DFT results

PBEsol ΔSCF on r²SCAN+rVV10 geometries predicts that a C atom (in C5H7O; bonded to 2 C, and to Ta of the surface) of reacted acetylacetone (enol) (split into C5H7O (on Ta) and OH (on Ta)) on TaN(100) (cubic, clean, distorted) (θ = 0.65 nm⁻²) (remark: not checked against measurements; the thin slab distorts; the surface is metastable, as it has a lower form; the slab is probably too thin, so it may be 0.4 eV off; other products may be lower) has a core-level C 1s binding-energy shift (relative to C bonded to O and 2 C in gaseous Hacac, 1.31, 1.38 and 1.49 Å from its heavy neighbours, after adding the adsorbate-free surface's work function) of -6.39 eV.
r²SCAN+rVV10 predicts that Ti_3 supported on CH3-passivated Si(111), every top-layer Si atom capped by a single CH3 (not reacted with the substrate) (remark: this method missed its lab check; rests on an intact structure that is metastable against reacting with the surface) has an energy of the heaped or upright form less the flat-lying form of 0.20 eV.
r2SCAN predicts that a Zn atom (bonded to 4 O; 3.23 Å from the defect) at an O vacancy holding one H (charge +1; as H on metal; the missing O was bonded to 1 Ga and 2 Zn; nearest metals Ga at 1.8 Å, Zn at 2.0 Å, Zn at 2.3 Å, Zn at 2.9 Å and Zn at 3.2 Å) in non-crystalline In–Ga–Zn oxide with [In]:[Ga]:[Zn] = 5:1:3 (remark: not checked against measurements; a learned potential made the glass; without the cell's charged background, about 0.2 eV higher per unit of positive charge; with the core hole its sign may differ) has an initial-state Zn 1s core-level binding energy shift relative to the Zn average in the defect-free film of 0.16 eV and an initial-state zinc 1s core-electron binding energy minus that of the same atom without the defect of -0.02 eV.
r²SCAN+rVV10 gives the (-111) crystal face of the monoclinic P21/c polymorph of ZrO2 (with water at a chemical potential of -1.5 eV from a free molecule's energy at 0 K, lowest termination found) (remark: not checked against measurements) a water coverage of 2.3 H2O per nm².
HSE06 at r²SCAN's lattice gives B on Si's site next to Mg on Si's site in alpha-quartz SiO2 (P3221) (charge 0, C1 symmetry, local vibrational mode: the highest of 4) (remark: its lab check passed, but had no case like this) a wave number within the harmonic approximation of 1409 cm⁻¹.
HSE06 predicts that Zn_Al in alpha-Al2O3 (remark: a lower state may be missing; the host's gap may be too narrow; not checked against measurements) has a transition level ε(+/0) measured from the VBM of 0.60 eV, a transition level ε(+/0) measured down from the CBM of 7.51 eV, a transition level ε(0/-) measured from the VBM of 1.02 eV and a transition level ε(0/-) measured down from the CBM of 7.09 eV.
DD-RSH-CAM predicts that Cr_Ga in zinc-blende GaSb (remark: this method missed its lab check) has a q_max (stable charge states) of 0.00 e.
HSE06-D3(BJ)//r²SCAN+rVV10 predicts that the reaction B2H6 → B2H5* + H* on clean p(2×2)-reconstructed Ge(100) surface with asymmetric dimers (1.28 nm² supercell) (remark: not checked against measurements; other bonds change too) has a ΔE_rxn (separated reactants → adsorbed products) of -1.31 eV.
transition-state theory on r²SCAN+rVV10 predicts that the reaction AlEt3 → AlEt2* + Et* (AlEt3 = triethylaluminium) at a full inhibitor layer of aniline (bound by aniline → C6H6N* + ½ H2; 1.9 per nm²) on clean Ru(0001) (1.57 nm² supercell, gas pressure 10 Pa) (remark: not checked against measurements; from a constrained structure, not a true saddle; with estimated vibrations) has a log10 of the site-normalized net reaction rate in s⁻¹ at 150 °C, with competing channels neglected of 4.4, a log10 of the site-normalized net reaction rate in s⁻¹ at 250 °C, with competing channels neglected of 4.3 and a log10 of the site-normalized net reaction rate in s⁻¹ at 350 °C, with competing channels neglected of 4.3.
r²SCAN+rVV10//rev-vdW-DF2 gives the reaction HCOOH* → HCO* + OH* on Co(0001) (remark: the same calculation in rev-vdW-DF2 missed its lab check; the barrier may be far too high, as the path may not begin at the reactant's lowest pose) an E_TS − E_IS, with the adsorbed reactant as initial state of 0.74 eV and an energy of the activated complex relative to the reactant in the gas phase of -0.05 eV.
r²SCAN+rVV10 predicts that the reaction MoOCl4 → MoOCl3* + Cl* on amorphous WO3 with 4.1 OH per nm² (a model of tungsten's native oxide) (1.46 nm² cell) (remark: one patch of a glass that a learned potential made) has a d_TS(Mo–O) of the bond formed in the reaction of 1.92 Å, a d_TS(Cl–W) of the bond formed in the reaction of 3.58 Å, a d_TS(Mo–Cl) of the bond cleaved in the reaction of 2.43 Å and a TS imaginary frequency (lower bound) of 37 cm⁻¹.
r2SCAN gives hydrogen interstitial (H_i) in amorphous In-Zn oxide with In:Zn = 1:1 (in charge state +1, bonded as H–O(In)2 with O–In distances 2.13, 2.24 Å, next O 2.12 Å from H) (remark: a learned potential made the glass; this method's wavenumbers just missed their lab check) an ω(O-H), harmonic stretch of 3580 cm⁻¹, a d_O-H of 0.975 Å and a QTAIM charge of H of 0.60 e.
r²SCAN+rVV10 predicts that B1-phase AlN with In occupying 8.33% of cation sites (0 GPa, Al44In4N48 quasirandom supercell, single configuration) (remark: this method missed its lab check) has a ΔE vs. wurtzite (B4) of 406.5 meV per formula unit.
LDA gives a 5-layer stack of WS2 in AbA BcB AbA BaB CbC stacking (site order: bottom to top, uppercase = anion) (remark: not checked against measurements) a VBM relative to the vacuum level above of -5.177 eV and a CBM energy referenced to the top-surface vacuum level of -4.242 eV.
r²SCAN-D4//ωB97X-D3(BJ) gives electron-impact dissociative attachment of ZnHI gas forming ZnI and H⁻ (remark: not checked against measurements) a thermochemical onset at 0 K of 2.51 eV.
DLPNO-CCSD(T)/CBS//B3LYP-D4 plus ωB97M-V/SMD solvation predicts that Si-O hydrolysis aided by F⁻ (aqueous, SiO2 modeled as the cluster Si(OH)F2-OSiH3) (3 additional explicit H₂O, etchant at 1 mol L⁻¹, associative reaction path) (remark: this method missed its lab check) has a Gibbs free energy barrier at 25 °C (largest rise from the reactants or any preceding minimum, including off-path minima) of 63.8 kJ mol⁻¹ and a log10 k (Eyring, per bond, k in s⁻¹, 25 °C, 1 M etchant) of 1.6.
r2SCAN predicts that an unsupported (010) film with a thickness of 1.17 nm, made of NiSi (Pnma) (7 atomic layers thick, top surface covered by an ordered fluorine overlayer at 3.5 atoms nm⁻², T = 300 K, current ∥ [001]) (remark: not checked against measurements) has a ballistic conductance per unit width of 6.10 G₀/nm, a conductance per unit cross-section in the ballistic limit of 0.405 ×10¹⁵ S/m², a ratio of ballistic conductance per cross-sectional area to that of the bulk of 0.806, a relative conductivity σ/σ_bulk (constant-τ approximation, same τ for both) of 0.474 and a ballistic conductance normalised by that of the bare film for the same transport direction of 0.908.
transition-state theory with Eckart tunneling on r²SCAN-D4//ωB97X-D3(BJ) gives the gas-phase reaction SiCl(CH3)3 + Si(OOH)(OSiH3)3 → Si(CH3)3(OOSi(OSiH3)3) + HCl (second reactant: a molecular model of a hydroperoxide; surface modeled: silica) (remark: not checked against measurements) a log10 of the bimolecular rate constant in cm³/(molecule·s) at 100 °C (high-pressure limit) of -29.9, a log10 of the bimolecular rate constant in cm³/(molecule·s) at 200 °C (high-pressure limit) of -27.1, a log10 of the bimolecular rate constant in cm³/(molecule·s) at 300 °C (high-pressure limit) of -25.3 and a log10 of the bimolecular rate constant in cm³/(molecule·s) at 400 °C (high-pressure limit) of -24.0.
HSE06 on r²SCAN+rVV10 geometries predicts that wurtzite Ga0.75Sc0.25N with Y on 16.7% of the cation sites (stress-free, one quasi-random Ga28Sc12Y8N48 cell, lowest unconstrained path found for polarization reversal in 48 formula units) has a calculated E_g (at the transition state) of 3.0 eV.
PBE0-D3(BJ)//ωB97X-D3(BJ) gives vapor-phase NH3 addition to MoO2I2 producing MoO(NH2)(OH)I2 (remark: not checked against measurements) a molar reaction enthalpy Δ_rH at T = 298 K of 16.1 kJ mol⁻¹.
r2SCAN predicts that interstitial H near the interface of monoclinic HfO2(001) on amorphous SiO2 (2.3 Å into the monoclinic HfO2 from interface 2, bonded to 1 O at charge +1, bonded to 2 Hf at charge -1) (remark: one site in one model; shallow levels aren't counted; its depth differs with its charge) has a lowest-formation-energy charge state at the VBM of monoclinic HfO2 of 1 e and a thermodynamically stable charge q with E_F at E_C of monoclinic HfO2 of -1 e.
rev-vdW-DF2 predicts that NO adsorbed on Si-terminated tetragonal MoSi2(112) (remark: this method missed its lab check; the surface itself rearranges) has an E_ads (negative if bound) of -2.53 eV and a formation energy relative to NH3(g), H2O(g) and H2(g) of 1.68 eV.
r2SCAN gives the asymmetric 52.2° grain boundary (3 -4 0)/(2 -11 10) (Σ75) in fcc Ir a V_xs/A of 0.33 Å and a shortest iridium-iridium distance of 2.49 Å.
PBE0-D3(BJ)//ωB97X-D3(BJ) gives the gas-phase dissociation BF3(py) → BF3 + pyridine (py: pyridine) (remark: not checked against measurements) a BDE(0 K) of 1.02 eV.